First-principles data

Crystal, System, Functional, Remark, Result
hydroxylated α-Al2O3(0001) (15.3 bridging OH/nm²), "O atom (bonded to O of the surface; accepting 2 H bonds from O) of adsorbed atomic O, adsorbed at an areal density of 0.73/nm²", r2SCAN ΔSCF on r2SCAN+rVV10 geometries, not checked against measurements, initial-state part of the O 1s shift (relative to O bonded to 2 H in gaseous H2O) -1.46 eV
surface-hydroxylated m-HfO2(-111) (2.3 OH_t and 2.3 OH_br per nm²), "O atom (bonded to C, and to Hf of the surface; O-C 1.18 Å, O-surface Hf 2.43 Å) of intact adsorbed CoCp(CO)2, adsorbed at an areal density of 0.76/nm²", r2SCAN ΔSCF on r2SCAN+rVV10 geometries, "its lab check passed, but had no case like this; a bond of the surface opens", initial-state part of the O 1s shift (relative to the substrate's own line) 2.34 eV